sinoite (N2OSi2), bismuth-for-silicon substitution (BiSi), defect charge 0, electron spin 1/2, point symmetry ~C1 by r2SCAN on HSE06 geometries => net spin magnetization summed over all Bi sites 0.22 electrons, net spin magnetization summed over all N sites 0.46 electrons, net spin magnetization summed over all O sites 0.30 electrons, net spin magnetization summed over all Si sites 0.02 electrons